Q: What does r2SCAN+rVV10 give for antipolar orthorhombic (Pbca) Hf0.5Zr0.5O2 with Mg on 6.25% of the cation sites and W on 6.25% of the cation sites (stress-free, one quasi-random Hf14Zr14Mg2W2O64 cell)?
A: The Mg effective coordination number is 6.4, the average bond length of Mg is 2.166 angstrom, the Hf effective coordination number is 6.8, the average bond length of Hf is 2.130 angstrom, the Zr effective coordination number is 6.7 and the average bond length of Zr is 2.141 angstrom.

Task: estimate the DFT-HSE06 result for the sulfur–chlorine complex (S_Si–Cl_i) in diamond cubic Si (lowest formation energy configuration for each q).
Answer: formation energy relative to the unstrained crystal at -1.5% hydrostatic volume strain, charge +1, Fermi energy at the valence band edge 160 meV, formation energy relative to the unstrained crystal at +1.5% hydrostatic volume strain, charge +1, Fermi energy at the valence band edge -159 meV, formation energy shift for q = +1 at E_F = E_V under +2% in-plane biaxial strain on (001), energetically preferred orientation -148 meV, E_form(ε = -1%) − E_form(ε = 0), uniaxial σ ∥ [110], q = +1, E_F = E_V, lowest-energy orientation 22 meV and E_form(ε = +1%) − E_form(ε = 0), uniaxial σ ∥ [110], q = +1, E_F = E_V, lowest-energy orientation -149 meV

Q: What does DFT-HSE06 give for the O interstitial at SiO2/4H-SiC interfaces on the two polar faces (d = 0.6 Å into a-SiO2, interface 2 (4H-SiC C face, (000-1)), 2Si bonded at charge 0, 2Si bonded at charge -2) (remark: one site in one model; a metastable level; includes a wider rearrangement of the stack; its rebonding leaves an atom further out short of a bond; the defect moves or rebonds away from this site; not converged with the cell's size; this method missed its lab check)?
A: The vertical -1 → -2 trap level referenced to the VBM of 4H-SiC is 3.14 eV, the relaxation energy after the vertical transition from charge -1 to -2 is 0.61 eV and the ΔQ between the relaxed geometries of charge states -1 and -2 is 2.3 amu^½ Å.

Task: estimate the DFT-HSE06 result for HfO2 (orthorhombic, Pca21, polar) with 6.25% of the anions replaced by Se (no external stress, supercell composition Hf32O60Se4) (remark: not checked against measurements).
Answer: unit-cell parameter a 5.311 angstrom, b-axis lattice parameter 5.138 angstrom and c 5.129 angstrom

Task: estimate the r2SCAN + one-dimensional multiphonon theory with HSE06 coupling result for Ca on Ga's site next to Mn on Ga's site in wurtzite GaN (P63mc) (net spin 2 μB at charge +1 and 3 μB at charge 0) (remark: from an extrapolated curve; other routes probably dominate; such values missed their lab check badly, and real capture can be far faster).
Answer: electron capture cross section by direct multiphonon emission at 300 K for the defect in charge state +1 2e-20 cm²

Task: estimate the HSE06 ΔSCF on r2SCAN geometries result for an In atom (with a share of the trapped electrons; neighbours O at 2.17, 2.20 and 2.42 Å; nearest metal Ga at 3.08 Å; 2.93 Å from the defect) at interstitial H (charge -1; as a hydroxyl; nearest metals In at 2.6 Å, In at 2.6 Å, Zn at 2.8 Å, In at 2.9 Å and Zn at 3.1 Å) in amorphous In-Ga-Zn oxide (In:Ga:Zn = 2:1:2) (remark: not checked against measurements; a learned potential made the glass; it may ionize in a larger cell; metals trap two of the electrons, and in HSE06 such forms are almost never as stable as charge +1; without the cell's charged background, about 0.2 eV higher per unit of positive charge).
Answer: In 3d core-level binding energy shift relative to the In average in the defect-free film -0.81 eV

Q: What does HSE06 on r2SCAN+rVV10 geometries give for polar orthorhombic (Pca21) Hf0.75Zr0.25O2 with Sr on 3.12% of the cation sites and compensating vacancies on 1.56% of the O sites (no applied stress, one quasirandom Hf23Zr8SrO63 supercell, single-domain homogeneous reversal by way of the T phase (P4_2/nmc)) (remark: not checked against measurements)?
A: The activation barrier for ferroelectric switching is 60.3 meV per formula unit.

Task: estimate the r2SCAN+rVV10 result for the etch step (*Ge)(*Si)(*SiCl)GeCl + Cl(g) → (*Si)(*SiCl)GeCl2 + *Ge• (Cl• breaking the Ge-Ge back bond) on Si0.5Ge0.5(100)-(2×1), with one Cl on each dimer atom (at a site where one Ge atom starts bonded to Cl at 2.16, Si at 2.41, Si at 2.47, Ge at 2.44 Å, 1.22 nm² cell) (remark: not checked against measurements; its electronic state is in doubt; one random arrangement of the alloy; other bonds change too; without the halogen atom's spin-orbit coupling).
Answer: reaction energy from the separated reactants to the product -1.31 eV